Computed values

- Cu3Sn (100)/PtSi (011) junction: r2SCAN+rVV10 ideal work of separation (W_sep) 2.11 J m⁻², minimum distance across the interface d_min 2.26 Å, work function difference (Cu3Sn minus PtSi) -0.28 eV
- CoGa (110)/TiSb2 (101) junction: r2SCAN+rVV10 ideal work of separation (W_sep) 1.95 J m⁻², minimum distance across the interface d_min 2.46 Å, work function difference (CoGa minus TiSb2) 0.69 eV
- Cmcm LaRh(010) on I-42d MgGeP2(110): r2SCAN+rVV10 (remark: this method failed a lab check: work of separation) ideal work of separation (W_sep) 1.63 J m⁻²
- I-42d AgAlSe2(101) on F-43m ZnS(100): r2SCAN+rVV10 ideal work of separation (W_sep) 0.89 J m⁻², minimum distance across the interface d_min 2.21 Å, interface dipole barrier -0.84 eV
- Co2AlSi2 (0001)/PdCoO2 (01-12) junction: r2SCAN+rVV10 ideal work of separation (W_sep) 2.10 J m⁻², minimum distance across the interface d_min 1.70 Å, work function difference (Co2AlSi2 minus PdCoO2) 0.05 eV
- In (101)/NiSi (111): r2SCAN+rVV10 separation work 1.84 J m⁻², W_adh (upper limit 2 × metal surface energy) 1.03 J m⁻², Young contact angle θY 0 °, interfacial separation 1.69 Å
- LiGa (100)/hexagonal MoTe2 (0001) junction: r2SCAN+rVV10 (remark: this method failed a lab check: work of separation) ideal work of separation (W_sep) 0.47 J m⁻²
- YPO4 (100)/Ge2As2Te5 (0001) junction: r2SCAN+rVV10 ideal work of separation (W_sep) 0.34 J m⁻², minimum distance across the interface d_min 3.06 Å, interface dipole barrier 0.08 eV
- SrN2O6 (100)/Sm2O2S (01-11) junction: r2SCAN+rVV10 ideal work of separation (W_sep) 0.49 J m⁻², minimum distance across the interface d_min 2.49 Å, interface dipole barrier 0.67 eV
- Rh (111)/Al (111) junction: r2SCAN+rVV10 ideal work of separation (W_sep) 4.81 J m⁻², minimum distance across the interface d_min 2.32 Å, work function difference (Rh minus Al) 1.09 eV
- I4/mmm Sr2ZnN2(001) on F-43m ZnSe(110): r2SCAN+rVV10 ideal work of separation (W_sep) 0.86 J m⁻², minimum distance across the interface d_min 1.88 Å, interface dipole barrier -2.88 eV
- TiGe2 (111)/GeSe (100) junction: r2SCAN+rVV10 (remark: this method failed a lab check: work of separation) ideal work of separation (W_sep) 0.50 J m⁻²